[PET-OMat-S (machine-learned potential)] Sr3Al2SnGe (Imm2): lowest zone-centre optic mode frequency (negative when imaginary) = 54.17 cm^-1
[r2SCAN] MgAuSb (magnesium gold antimonide) (F-43m, cubic), -2% biaxial strain in the (001) plane: lowest zone-centre optic mode frequency (negative when imaginary) = 123.2 cm^-1
[HSE06] Mo-Cr-Ga compound MoCr4Ga (F-43m, cubic): lowest zone-centre optic mode frequency (negative when imaginary) = 183.0 cm^-1
[MACE-MPA-0 (machine-learned potential)] Ti-Co-Sn compound TiCo2Sn (P4/mmm, tetragonal): lowest zone-centre optic mode frequency (negative when imaginary) = 126.6 cm^-1
[SevenNet-0 (machine-learned potential)] C6Cs2KN6Ru (Fm-3m, cubic): lowest zone-centre optic mode frequency (negative when imaginary) = -72.52 cm^-1
[PBEsol] Cd-In compound Cd3In (Pm-3m, cubic), +1.6% biaxial strain in the (001) plane: lowest zone-centre optic mode frequency (negative when imaginary) = 55.15 cm^-1
[PBEsol] Ti2MnF9 (titanium manganese fluoride) (P-3m1, trigonal): lowest zone-centre optic mode frequency (negative when imaginary) = 44.39 cm^-1
[MACE-MPA-0 (machine-learned potential)] LaAu2ZnGe (lanthanum gold zinc germanide) (P4/nmm, tetragonal): lowest zone-centre optic mode frequency (negative when imaginary) = 31.77 cm^-1
[PET-MAD-S 1.6 (machine-learned potential)] NaAuS (sodium gold sulfide) (P6_3/mmc, hexagonal): lowest zone-centre optic mode frequency (negative when imaginary) = 31.89 cm^-1
[rVV10] distrontium nitride (R-3m, rhombohedral): lowest zone-centre optic mode frequency (negative when imaginary) = 98.48 cm^-1
[PBEsol] Au-Ag-Sn compound Au2AgSn (R3m, rhombohedral): lowest zone-centre optic mode frequency (negative when imaginary) = 60.16 cm^-1
[PET-MAD-S 1.6 (machine-learned potential)] SrMg2InGe (strontium magnesium indium germanide) (I4mm, tetragonal): lowest zone-centre optic mode frequency (negative when imaginary) = 46.24 cm^-1